| Crystal | System | Theory | Remark | Nuclear quadrupole coupling constant C_Q of ¹⁷O [MHz] |
|---|---|---|---|---|
| amorphous InGaZnO$_{4}$ (a-InGaZnO$_{4}$) | O atom (bonded to 1 In and 2 Ga at 1.83 to 2.26 Å), quenched sample no. 1, free of defects | LAK on r2SCAN geometries | such values missed their lab check; a learned potential made the glass | 4.84 |